Computed values

Within PBEsol+DMFT, a neutral Sb-on-Ni antisite in TmNiSb (F-43m) (24-atom cell) is found to have a largest local d moment surviving at long times in the paramagnet of 0.032 μB and a maximum equal-time d-shell moment of 0.945 μB.
Within HSE06, the (001) surface of CoCr2Se4 (C2/m) (16.3 Å film) is found to have a D(E) averaged from about 0.2 eV below to about 0.2 eV above EF of 0.207 states/eV per atom, a spin polarisation near the Fermi level of 95.29 % and a largest atomic spin magnetic moment of 3.279 μB.
Na2LiMoO3F3 (R3) was studied in HSE06, where its mean atomic volume equals 12 Å^3/atom.
The In_{Mg} defect in Mg3Pd2AuGa3 (P-62m) (1 out of 9) was studied in HSE06 (remark: doubtful), where its D(E) averaged from about 0.4 eV below to about 0.4 eV above EF equals 0.233 states/eV per atom.
The P_{i}[0] defect in tetragonal GeP (32-atom supercell, P-rich conditions) was studied in PBEsol (remark: doubtful), where its energy of formation equals 2.2 eV.
Within PBEsol, SnCSi6 (I212121) is found to have a D(E) averaged from about 0.4 eV below to about 0.4 eV above EF of 0.090 states/eV per atom.
ordered FeCo2Si0.25Ge0.75 (Pm-3m) was studied in PBEsol+DMFT, where its largest local d moment surviving at long times in the paramagnet equals 2.548 μB and its maximum equal-time d-shell moment equals 2.737 μB.
TaNbIn (I4mm) was studied in r2SCAN, where its a equals 3.495 Å and its cell length c equals 9.449 Å.
Within r2SCAN, the Pt_{i}[0] defect in CaLa2Pt2 (P4/mbm) (30-atom supercell, referenced to the pure elements) is found to have an energy of formation of -0.5 eV.
The (101) surface of Sc3CuAl2 (P4/mmm) (15.3 Å film) was studied in PBEsol, where its workfunction equals 3.7 eV.
Within PBEsol, a (11-20)-oriented surface of ordered In0.6Al0.4P0.2Sb0.8 (R3m) (8.8 Å thick film) is found to have an IP of 4.9 eV.
Within HSE06, a (0001) film of VSn2 (about 7 Å thick) (remark: doubtful) is found to have a workfunction of 4.2 eV.
Within SCAN, Sn substituting for V in CsVCl6 (F-43m) (1 in 4) (remark: doubtful: it includes the strain energy of another functional's geometry) is found to have an energy of substitution of 2.1 eV.
The I_{Cl} defect in CdBiS2Cl (C2/m) (1 out of 6) was studied in HSE06, where its a equals 13.06 Å, its b-axis length equals 3.992 Å, its cell length c equals 9.672 Å, its mean dopant-site bond length (CN = 2) equals 2.972 Å and its volume change per atom equals 2.485 %.
The As_{Se} defect in CuIn2S2Se2 (C2) (1 out of 10) was studied in r2SCAN, where its D(E) averaged from about 0.4 eV below to about 0.4 eV above EF equals 0.539 states/eV per atom.
The Ge_{Ga} defect in ordered Ga0.4Al0.6N (Imm2) (1 out of 10) was studied in HSE06, where its energy of substitution equals 2.8 eV.
Within r2SCAN, the B_{Al}[0] defect in Fe6Al2B (P-62m) (27-atom supercell, referenced to the pure elements) is found to have an energy of formation of 0.9 eV.
Within WC, a (110)-oriented surface of Mg3PtAu2 (P4/mmm) (4.5 Å thick film) (remark: doubtful: it includes the strain energy of another functional's geometry) is found to have an E_surf of 1.3 J/m².
Within PET-MAD-S 1.6 (machine-learned potential), the (10-10) surface of α-NiS (P63/mmc) (8.8 Å film) is found to have an E_surf of 0.4 J/m².
Within r2SCAN, the V_{Pd}[0] defect (8-fold site) in PtPd3In4 (R-3m) (32-atom supercell) is found to have an average outward breathing displacement of the defect's nearest neighbours of -0.044 Å and a maximum host-atom displacement Δr_max of 0.045 Å.
Ti9InAl2 (P4/mmm) was studied in PBEsol, where its D(E) averaged from about 0.4 eV below to about 0.4 eV above EF equals 1.181 states/eV per atom.
The V_{W}[0] defect (site 3 of 4) in ordered WS0.5Se1.5 (Pmm2) (24-atom supercell) was studied in rVV10 (remark: doubtful: the moment doesn't fit the electron count, so bands are partly filled on this k-mesh), where its total spin magnetic moment of the cell equals 0.612 μB and its largest atomic spin magnetic moment equals 0.065 μB.
Sc7Ga5Ge6O30 (P1) was studied in PBEsol, where its formation energy per atom equals -2.5 eV per atom.
A (010)-oriented surface of SrMn2F6 (C2/m) (6.1 Å thick film) was studied in HSE06 (remark: not the ground state), where its E_vac − E_CBM equals 1.6 eV.
Within PET-OMAD-S (machine-learned potential), MgIn2Te4 (Ama2) is found to have a formation energy per atom of -0.4 eV per atom.
Within rVV10, the Al_{As}[0] defect in AlAsSe3 (C2/m) (30-atom supercell, referenced to the pure elements) is found to have an energy of formation of -1.5 eV.
The Lu_{Y} defect (site 2 of 4) in Y4CuSn8 (Pmm2) (1 out of 8) was studied in rev-vdW-DF2 (remark: doubtful), where its D(E) averaged from about 0.4 eV below to about 0.4 eV above EF equals 0.373 states/eV per atom.
Within HSE06, CoPd2Ge5Sb3 (P1) (remark: doubtful: it includes the strain energy of another functional's geometry) is found to have a ΔH_mix relative to CoPd2Sb8 (P-1) and CoPd2Ge8 (P-1) of 35.16 meV/atom.
RhTaO4 (P2/c) was studied in HSE06, where its theoretical largest gap near EF equals 2.311 eV and its theoretical HOMO-LUMO energy gap ΔEHL equals 2.311 eV.
Within PBEsol, the Zr_{Y} defect in YVGe (P4/nmm) (1 out of 8) is found to have an a of 3.841 Å, a cell length c of 7.532 Å, a mean dopant-site bond length (CN = 4) of 2.787 Å and a volume change per atom of -1.787 %.
The (001) surface of Ta4WC5 (I4/mmm) (11.0 Å film) was studied in r2SCAN (remark: doubtful), where its workfunction equals 3.4 eV.
The Co_{Be} defect in zinc-blende BeS (1 out of 27) was studied in optPBE-vdW, where its energy of substitution equals 2.4 eV.